Computed values

Q: What does DFT-PBE give for HfWO5 [Pm, no. 6] (+3% biaxial strain in the (100) plane, other dimensions held) (remark: doubtful: the gap is so narrow that the bands may be crossed or inverted)?
A: The calculated energy gap is 0.04 eV.

Q: What does DFT-PBE give for PtNi3Ge4 [Pm] (-0.5% biaxial strain in the (100) plane)?
A: The calculated energy gap is 0.00 eV.

Q: What does WC give for Sn3GeSi2N8 [C2, no. 5] (+1.6% uniaxial strain along [010])?
A: The calculated energy gap is 0.77 eV.

Task: estimate the DFT (LDA) result for TaNbAs2 [Imm2, no. 44] (+1.6% biaxial strain in the (100) plane).
Answer: calculated energy gap 0.00 eV